Simulation summary

compound & space group & functional & density of states N(E) averaged over approximately E$_F$ ± 0.2 eV [states/eV per atom] & ⟨v$_F$⟩ [10⁵ m/s] \\
\hline
TaZr3 & Pmm2 & WC & 1.142 & 3.406 \\